DFT results

Within transition-state theory on optB88-vdW//r2SCAN+rVV10, the reaction Mo(PhEt)2 → C16H19Mo* + H* (by C-H scission, on the surface's metal atoms; Mo(PhEt)2 = bis(ethylbenzene)molybdenum) at a full inhibitor layer of butylphosphonic acid (bound by BuPO3H2 → PC4H10O3* + ½ H2; 5.6 per nm²), less one molecule per cell, on bare TiN(100) surface (1.78 nm² supercell, gas pressure 10 Pa) (remark: not checked against measurements; from a constrained structure, not a true saddle; its electronic state is in doubt; the final products' energy is unknown; with estimated vibrations) is found to have a log10(net TOF / s⁻¹) at 150 °C, without competing reactions of -31.2, a log10(net TOF / s⁻¹) at 250 °C, without competing reactions of -25.6 and a log10(net TOF / s⁻¹) at 350 °C, without competing reactions of -21.8.
Within LDA, TiO2 anatase (-0.5% biaxially strained (001) film, I41/amd structure, axes as in the parent anatase cell, a ≤ b, single-domain fixed-strain response at 0 K) (remark: the same calculation in r2SCAN+rVV10 missed its lab check) is found to have an isotropic average of the static dielectric tensor of 41.4, an out-of-plane ε(0) of 27.5, a static dielectric constant ε_0 in the a direction of 48.4, a static relative permittivity along the b axis of 48.4 and a static ε_r along c of 27.5.
Within HSE06 on r2SCAN geometries, the intrinsic stacking fault on (111) in a random zinc-blende Ga0.75Al0.25P alloy (without segregation) (remark: the same calculation in r2SCAN missed its lab check) is found to have a stacking fault energy of 34.1 mJ/m².
Within transition-state theory on CCSD(T)//PBE0-D3(BJ), the gas-phase reaction ZnH(iBu) → ZnH2 + Me2C=CH2 (remark: not checked against measurements) is found to have a log10 of the high-pressure-limit rate constant in s⁻¹ at 200 °C of -5.8, a log10 of the high-pressure-limit rate constant in s⁻¹ at 300 °C of -2.4 and a log10 of the high-pressure-limit rate constant in s⁻¹ at 400 °C of 0.0.
Within optB88-vdW//rev-vdW-DF2, Hdmap adsorbed on Al/Ni-terminated NiAl(110) (Hdmap: 1-dimethylamino-2-propanol) (remark: the same calculation in rev-vdW-DF2 missed its lab check on binding energies) is found to have an adsorption Gibbs free energy ΔG_ads(T, p) at T = 200 °C and p = 10 Pa, harmonic approximation of 0.13 eV, an adsorption Gibbs free energy ΔG_ads(T, p) at T = 300 °C and p = 10 Pa, harmonic approximation of 0.40 eV and an adsorption Gibbs free energy ΔG_ads(T, p) at T = 400 °C and p = 10 Pa, harmonic approximation of 0.66 eV.
OSiO/NiSi(111) with mixed Ni/Si termination was studied in rev-vdW-DF2 (remark: this method missed its lab check), where its formation energy (gas-phase references: H2O, SiH4, H2) equals -2.88 eV.
breakdown of CHCC already adsorbed on molybdenum (111) into CHC* and adsorbed C was studied in RPBE//rev-vdW-DF2 (remark: not checked against measurements), where its reaction energy with each species adsorbed separately equals -0.11 eV.
the acid dissociation equilibrium [In(C2H8N2)(H2O)4]³⁺ ⇌ [In(C2H8N2)(OH)(H2O)3]²⁺ + H⁺ in water (ligand, in any protonation state: ethylenediamine) was studied in r2SCAN-D4/SMD//B3LYP-D4 with no outer waters and a literature proton hydration energy (remark: the same calculation in ωB97M-V/SMD missed its lab check; the method's mean absolute error on like measurements is 4.0 log units), where its pK_a at 25 °C equals 0.1.
the reaction MoOF4(g) + SiH3N(CH3)2(g) → MoO(N(CH3)2)F3(g) + SiH3F(g) was studied in PBE0-D3(BJ)//ωB97X-D3(BJ) (remark: not checked against measurements), where its enthalpy change of the reaction at 298 K equals -74.1 kJ mol⁻¹.
Within r²SCAN, the 12 O atoms (those within 4 Å of the defect) at an O vacancy holding one H (charge -1; as H on metal; the missing O was bonded to 3 In; nearest metals In at 2.1 Å, In at 2.2 Å, In at 2.3 Å, In at 2.6 Å and In at 3.6 Å) in amorphous In-Ga-Zn-O (In:Ga:Zn = 10:1:1) (remark: not checked against measurements; a learned potential made the glass; it may ionize in a larger cell; metals trap two of the electrons, and in HSE06 such forms are almost never as stable as charge +1; without the cell's charged background, about 0.2 eV higher per unit of positive charge) is found to have an average initial-state O 1s BE shift vs. the same atoms in the defect-free cell of 0.05 eV.
A Co interstitial (Co_i) in wurtzite zinc oxide was studied in r2SCAN with HSE06 band edges (remark: a lower state may be missing; such peaks were too low in GaN), where its peak emission energy E_em for hole capture at charge +1 (if radiative) equals 0.65 eV.
Within HISS + transition-state theory with a kT/h prefactor, an In dangling bond (backed by two P and one O) near the interface of Al2O3 on In-terminated InP(001) (0.5 Å into the InP from interface 1, the upper cation-terminated (001) face of InP against Al2O3, total charge 0, reaction: In• + H2 → In-H + H) (remark: one path at one site in one model; the released atom ends up bonded, not free; not checked against measurements) is found to have a decadic logarithm of the forward rate constant in 1/s, corrected for zero-point energy, at 125 °C of -1.4 and a decadic logarithm of the forward rate constant in 1/s, corrected for zero-point energy, at 400 °C of 4.7.